First-principles data

SiSn2Sr6 (P-62m, #189) by HISS => computed band gap Eg 0.15 eV